BeCrRbS3 (Cmcm, orthorhombic) by r2SCAN shifted to the HSE06 gap => calculated E_onset − Eg 0.08 eV, direct absorption onset at α = 10 μm⁻¹ 2.53 eV, direct-transition absorption coefficient α(589 nm) 0.00 per μm, maximum theoretical PV efficiency for a 0.5-micrometer-thick absorber (direct absorption only) 13.4 %
BaS2Sn (Pmn2_1, orthorhombic) by r2SCAN+rVV10 shifted to the HSE06 gap => calculated E_onset − Eg 0.01 eV, direct absorption onset at α = 10 μm⁻¹ 2.39 eV, direct-transition absorption coefficient α(589 nm) 6.3 per μm, maximum theoretical PV efficiency for a 0.5-micrometer-thick absorber (direct absorption only) 32.8 %
Ag2AlBiSe4 (Pmn2_1, orthorhombic) by r2SCAN shifted to the HSE06 gap with spin–orbit coupling => calculated E_onset − Eg 0.31 eV, direct absorption onset at α = 10 μm⁻¹ 1.78 eV, direct-transition absorption coefficient α(589 nm) 21 per μm, maximum theoretical PV efficiency for a 0.5-micrometer-thick absorber (direct absorption only) 23.3 %
K2LiP2Sc (Ibam, orthorhombic) by r2SCAN+rVV10 shifted to the HSE06 gap => calculated E_onset − Eg 0.47 eV, direct absorption onset at α = 10 μm⁻¹ 2.89 eV, direct-transition absorption coefficient α(589 nm) 0.32 per μm, maximum theoretical PV efficiency for a 0.5-micrometer-thick absorber (direct absorption only) 13.1 %
CsKPdS2 (Imm2, orthorhombic) by r2SCAN+rVV10 shifted to the HSE06 gap => calculated E_onset − Eg 0.72 eV, direct absorption onset at α = 10 μm⁻¹ 3.32 eV, direct-transition absorption coefficient α(589 nm) 0.00 per μm, maximum theoretical PV efficiency for a 0.5-micrometer-thick absorber (direct absorption only) 4.7 %
Ba2AlSiP (P21/m) by r2SCAN+rVV10 shifted to the HSE06 gap => calculated E_onset − Eg 0.26 eV, direct absorption onset at α = 10 μm⁻¹ 1.09 eV, direct-transition absorption coefficient α(589 nm) 25 per μm, maximum theoretical PV efficiency for a 0.5-micrometer-thick absorber (direct absorption only) 17.5 %
F9K3Na2Rh (C2/m, monoclinic) by r2SCAN shifted to the HSE06 gap => calculated E_onset − Eg 0.00 eV, direct absorption onset at α = 10 μm⁻¹ 5.09 eV, direct-transition absorption coefficient α(589 nm) 0.65 per μm, maximum theoretical PV efficiency for a 0.5-micrometer-thick absorber (direct absorption only) 17.5 %
As4S7Sn (P2_1/m, monoclinic) by r2SCAN+rVV10 shifted to the HSE06 gap => calculated E_onset − Eg 0.28 eV, direct absorption onset at α = 10 μm⁻¹ 2.00 eV, direct-transition absorption coefficient α(589 nm) 12 per μm, maximum theoretical PV efficiency for a 0.5-micrometer-thick absorber (direct absorption only) 11.6 %
CuO6PoSr2 (I4/m, tetragonal) by r2SCAN shifted to the HSE06 gap => calculated E_onset − Eg 0.19 eV, direct absorption onset at α = 10 μm⁻¹ 1.37 eV, direct-transition absorption coefficient α(589 nm) 35 per μm, maximum theoretical PV efficiency for a 0.5-micrometer-thick absorber (direct absorption only) 27.1 %
CsCuTe2Zn (Cmme, orthorhombic) by r2SCAN+rVV10 shifted to the HSE06 gap => calculated E_onset − Eg 0.30 eV, direct absorption onset at α = 10 μm⁻¹ 3.12 eV, direct-transition absorption coefficient α(589 nm) 0.00 per μm, maximum theoretical PV efficiency for a 0.5-micrometer-thick absorber (direct absorption only) 7.2 %
FrHP (P1, triclinic) by r2SCAN+rVV10 shifted to the HSE06 gap => calculated E_onset − Eg 0.21 eV, direct absorption onset at α = 10 μm⁻¹ 3.32 eV, direct-transition absorption coefficient α(589 nm) 0.00 per μm, maximum theoretical PV efficiency for a 0.5-micrometer-thick absorber (direct absorption only) 9.1 %
Ba4S2SeTe (P2/m, monoclinic) by r2SCAN+rVV10 shifted to the HSE06 gap => calculated E_onset − Eg 0.31 eV, direct absorption onset at α = 10 μm⁻¹ 3.12 eV, direct-transition absorption coefficient α(589 nm) 0.00 per μm, maximum theoretical PV efficiency for a 0.5-micrometer-thick absorber (direct absorption only) 7.4 %
AgBi2InS5 (Cmc2_1, orthorhombic) by r2SCAN shifted to the HSE06 gap with spin–orbit coupling => calculated E_onset − Eg 0.25 eV, direct absorption onset at α = 10 μm⁻¹ 2.42 eV, direct-transition absorption coefficient α(589 nm) 2.2 per μm, maximum theoretical PV efficiency for a 0.5-micrometer-thick absorber (direct absorption only) 23.3 %
AgPuS4Sc (Imma, orthorhombic) by r2SCAN shifted to the HSE06 gap => calculated E_onset − Eg 0.26 eV, direct absorption onset at α = 10 μm⁻¹ 2.19 eV, direct-transition absorption coefficient α(589 nm) 7.9 per μm, maximum theoretical PV efficiency for a 0.5-micrometer-thick absorber (direct absorption only) 24.1 %
Al2SiTe6 (C2/c, monoclinic) by r2SCAN+rVV10 shifted to the HSE06 gap => calculated E_onset − Eg 0.15 eV, direct absorption onset at α = 10 μm⁻¹ 2.34 eV, direct-transition absorption coefficient α(589 nm) 3.0 per μm, maximum theoretical PV efficiency for a 0.5-micrometer-thick absorber (direct absorption only) 19.9 %
AsBaNaS3 (P2_1/c, monoclinic) by r2SCAN+rVV10 shifted to the HSE06 gap => calculated E_onset − Eg 0.22 eV, direct absorption onset at α = 10 μm⁻¹ 3.44 eV, direct-transition absorption coefficient α(589 nm) 0.00 per μm, maximum theoretical PV efficiency for a 0.5-micrometer-thick absorber (direct absorption only) 6.6 %
MgNpO6Sc (P-31c, trigonal) by r2SCAN shifted to the HSE06 gap with spin–orbit coupling => calculated E_onset − Eg 0.01 eV, direct absorption onset at α = 10 μm⁻¹ 3.94 eV, direct-transition absorption coefficient α(589 nm) 0.00 per μm, maximum theoretical PV efficiency for a 0.5-micrometer-thick absorber (direct absorption only) 9.7 %
PdPS (Pbcn) by r2SCAN+rVV10 shifted to the HSE06 gap => calculated E_onset − Eg 0.19 eV, direct absorption onset at α = 10 μm⁻¹ 2.39 eV, direct-transition absorption coefficient α(589 nm) 3.8 per μm, maximum theoretical PV efficiency for a 0.5-micrometer-thick absorber (direct absorption only) 20.2 %
Br7Hg2Rb3 (Cmmm, orthorhombic) by r2SCAN+rVV10 shifted to the HSE06 gap => calculated E_onset − Eg 1.08 eV, direct absorption onset at α = 10 μm⁻¹ 3.65 eV, direct-transition absorption coefficient α(589 nm) 4.9 per μm, maximum theoretical PV efficiency for a 0.5-micrometer-thick absorber (direct absorption only) 7.3 %
SrSnSe2 (Cm) by r2SCAN+rVV10 shifted to the HSE06 gap => calculated E_onset − Eg 0.05 eV, direct absorption onset at α = 10 μm⁻¹ 1.52 eV, direct-transition absorption coefficient α(589 nm) 30 per μm, maximum theoretical PV efficiency for a 0.5-micrometer-thick absorber (direct absorption only) 22.2 %
FeO6PbTe2 (C2/c, monoclinic) by r2SCAN+U+rVV10 shifted to the HSE06 gap => calculated E_onset − Eg 0.33 eV, direct absorption onset at α = 10 μm⁻¹ 4.06 eV, direct-transition absorption coefficient α(589 nm) 0.00 per μm, maximum theoretical PV efficiency for a 0.5-micrometer-thick absorber (direct absorption only) 7.3 %
Ca3Zr3WN8 (R-3m) by r2SCAN shifted to the HSE06 gap => calculated E_onset − Eg 0.71 eV, direct absorption onset at α = 10 μm⁻¹ 2.59 eV, direct-transition absorption coefficient α(589 nm) 2.1 per μm, maximum theoretical PV efficiency for a 0.5-micrometer-thick absorber (direct absorption only) 15.2 %
alpha-NaFeO2-type BiKSe2 by r2SCAN+rVV10 shifted to the HSE06 gap => calculated E_onset − Eg 0.53 eV, direct absorption onset at α = 10 μm⁻¹ 2.49 eV, direct-transition absorption coefficient α(589 nm) 0.085 per μm, maximum theoretical PV efficiency for a 0.5-micrometer-thick absorber (direct absorption only) 13.5 %
AcPa2NpO8 (I-4m2) by r2SCAN shifted to the HSE06 gap => calculated E_onset − Eg 0.02 eV, direct absorption onset at α = 10 μm⁻¹ 1.39 eV, direct-transition absorption coefficient α(589 nm) 18 per μm, maximum theoretical PV efficiency for a 0.5-micrometer-thick absorber (direct absorption only) 31.1 %
O11SrV6 (P2_1/m, monoclinic) by r2SCAN+U shifted to the HSE06 gap => calculated E_onset − Eg 0.00 eV, direct absorption onset at α = 10 μm⁻¹ 1.67 eV, direct-transition absorption coefficient α(589 nm) 15 per μm, maximum theoretical PV efficiency for a 0.5-micrometer-thick absorber (direct absorption only) 32.7 %
C9H9NO3 (P-1, triclinic) by r2SCAN+rVV10 shifted to the HSE06 gap => calculated E_onset − Eg 0.05 eV, direct absorption onset at α = 10 μm⁻¹ 2.67 eV, direct-transition absorption coefficient α(589 nm) 0.00 per μm, maximum theoretical PV efficiency for a 0.5-micrometer-thick absorber (direct absorption only) 11.0 %
GeRbSe4Sm (P2_12_12_1, orthorhombic) by r2SCAN+rVV10 shifted to the HSE06 gap (remark: 4f levels left out) => calculated E_onset − Eg 0.18 eV, direct absorption onset at α = 10 μm⁻¹ 3.15 eV, direct-transition absorption coefficient α(589 nm) 0.00 per μm, maximum theoretical PV efficiency for a 0.5-micrometer-thick absorber (direct absorption only) 8.2 %
B2Mg3Mn3O10 (P1, triclinic) by r2SCAN+U shifted to the HSE06 gap => calculated E_onset − Eg 0.02 eV, direct absorption onset at α = 10 μm⁻¹ 2.81 eV, direct-transition absorption coefficient α(589 nm) 1.7 per μm, maximum theoretical PV efficiency for a 0.5-micrometer-thick absorber (direct absorption only) 19.1 %
Cu3RbS5Sc2 (Cmcm, orthorhombic) by r2SCAN shifted to the HSE06 gap => calculated E_onset − Eg 0.28 eV, direct absorption onset at α = 10 μm⁻¹ 2.73 eV, direct-transition absorption coefficient α(589 nm) 0.00 per μm, maximum theoretical PV efficiency for a 0.5-micrometer-thick absorber (direct absorption only) 13.5 %
CsH3Mn (P6_3/mmc, hexagonal) by r2SCAN shifted to the HSE06 gap => calculated E_onset − Eg 0.33 eV, direct absorption onset at α = 10 μm⁻¹ 3.01 eV, direct-transition absorption coefficient α(589 nm) 0.00 per μm, maximum theoretical PV efficiency for a 0.5-micrometer-thick absorber (direct absorption only) 7.9 %
CeLi5Te4 (Immm, orthorhombic) by r2SCAN+rVV10 shifted to the HSE06 gap => calculated E_onset − Eg 0.63 eV, direct absorption onset at α = 10 μm⁻¹ 3.35 eV, direct-transition absorption coefficient α(589 nm) 0.00 per μm, maximum theoretical PV efficiency for a 0.5-micrometer-thick absorber (direct absorption only) 5.4 %
Ca2Li3NpS6 (C2/m, monoclinic) by r2SCAN shifted to the HSE06 gap => calculated E_onset − Eg 0.37 eV, direct absorption onset at α = 10 μm⁻¹ 2.98 eV, direct-transition absorption coefficient α(589 nm) 0.00 per μm, maximum theoretical PV efficiency for a 0.5-micrometer-thick absorber (direct absorption only) 13.9 %